DFT results

amorphous In-Ga-Zn-O (In:Ga:Zn = 1:1:2), O atom (bonded to 1 In, 1 Ga and 2 Zn; 3.74 Å from the defect) at an O vacancy (charge +2; the missing O was bonded to 1 Ga and 3 Zn; nearest metals Zn at 1.7 Å, Zn at 2.4 Å, Ga at 2.4 Å, Zn at 3.0 Å and Ga at 3.3 Å)
functional: LAK on r²SCAN geometries
remark: such values missed their lab check; a learned potential made the glass; includes a lasting rearrangement of the glass
nuclear quadrupole coupling constant C_Q of ¹⁷O: -3.03 MHz

ordered AlSb0.125As0.875 (F-43m, No. 216), C_{i}, an ordered alloy, with the pure elements as reservoirs
functional: DFT-HSE06
remark: a lower state may be missing; not checked against measurements
formation energy with the Fermi level at midgap: 4.12 eV
defect charge state q (E_F at midgap): 0.00 e
formation energy at the VBM for charge state +1: 3.82 eV
formation energy at the VBM for charge state 0: 4.12 eV
formation energy at the VBM for charge state -1: 5.43 eV
formation energy at the VBM for charge state -2: 7.02 eV

amorphous In-Ga-Zn-O (In:Ga:Zn = 1:2:1), Ga atom (bonded to 5 O; 3.12 Å from the defect) at interstitial H (charge +1; as a hydroxyl; nearest metals Ga at 2.5 Å, In at 2.7 Å, In at 3.0 Å, Zn at 3.0 Å and Ga at 3.1 Å)
functional: LAK on r²SCAN geometries
remark: such values missed their lab check; a learned potential made the glass
NQCC C_Q for Ga-71: -11.1 MHz

Nb2O5 in the amorphous state, reaction Nb-O + CH3OH → Nb-OCH3 + H-O of one molecule with one Nb-O bond, at one 2.15 Å bond picked as typical, with the attacked Nb bonded to 6 O, and the leaving O to 3 Nb at angles of 118° and 131° to the bond
functional: r²SCAN on r²SCAN+rVV10 geometries
remark: not checked against measurements; a learned potential made the glass; other bonds change too; the search is unsure in glasses with a metal
encounter complex energy relative to the infinitely separated molecule and glass: 0.76 eV

SiC (F-43m, No. 216), Al_i at the 90° C-core Shockley partial, Burgers vector 1/6⟨112⟩, line along ⟨110⟩, glide plane (111), core structure: glide set, with the double-period reconstruction, one defect per 12.3 Å of line
functional: DFT-r2SCAN
Al nearest-neighbour distance at the dislocation core (q = +1): 1.84 Å
Löwdin charge on Al at the dislocation core in charge state +1: 0.91 e
distance from the dislocation core center to the most stable site, q = +1: 1.7 Å
excess Voronoi volume of its most stable site in the clean dislocation core, for charge state +1: 1.3 %

Si vacancy near the Si2N2O/Si(001) interface, 7.8 Å into the Si from interface 1, at a site bonded to 4 Si
functional: DFT-HSE06
remark: one site in one model; one charge is only metastable; a nearby site is lower; a lower state of another sort isn't counted; this method missed its lab check
defect level for the vertical transition from charge +2 to +1, measured from the silicon valence band edge: 0.10 eV
lattice relaxation energy following the vertical +2 → +1 transition: 0.19 eV
defect level for the vertical transition from charge +1 to +2, measured from the silicon valence band edge: -0.29 eV
lattice relaxation energy following the vertical +1 → +2 transition: 0.20 eV
mass-weighted displacement ΔQ between charge states +2 and +1: 2.1 amu^½ Å

borosilicate glass with four B to 15 Si (modelled as Si30B8O72), reaction B-O + H2 → B-H + H-O of one molecule with one B-O bond, at one 1.37 Å bond picked for a low transition state, with the attacked B bonded to 3 O, and the leaving O to 1 B and 1 Si at an angle of 124° to the bond, with the molecule beside it, before it reacts
functional: r²SCAN+rVV10
remark: the glass is a bond-switching model
Bader charge on the attacked B atom: 2.43 e
Bader charge of the leaving oxygen: -1.62 e
Bader charge of the molecule's attacking hydrogen: -0.02 e
AIM charge on the hydrogen atom being transferred: 0.02 e

gas-phase dissociative ionization e⁻ + WO2(NMe2) → WO2 + NMe2⁺ (rearranged) + 2 e⁻
functional: B2GP-PLYP-D3(BJ)//ωB97X-D3(BJ)
remark: not checked against measurements
thermochemical threshold at 0 K: 10.17 eV